Simulation summary

According to DFT-r2SCAN, the (11-20) rhombohedral GaAl2Ge2As3 surface in R3m, no. 160 (remark: on (11−20), with the saddle 0.76 eV below the gas) has a barrier to splitting gaseous NH3 in r2SCAN of 0.00 eV.